DFT results

Calculations on monoclinic ordered K0.5Na0.5SbO2 [C2, #5] with r2SCAN yield a volume of 18.2 Å3/atom.
With HSE12s, we obtain for hexagonal NbHf3N4 [P-6m2, #187] a volume of 11.2 Å3/atom.